Computed values

formula & space group & system & method & mean nearest-neighbour distance [Å] & film thickness (nucleus to nucleus) [Å] & min. internuclear distance [Å] \\
\hline
ZrNbW$_{2}$N$_{4}$(11$\bar{2}$0) surface & P$\bar{6}$m2 & 7.3 Å thick layer & r2SCAN & 2.084 & 6.140 & 1.993 \\
AuGaSe2 & I-42m & (101) surface, 5.1 Å film & HSE06 & 2.362 & 4.363 & 2.289 \\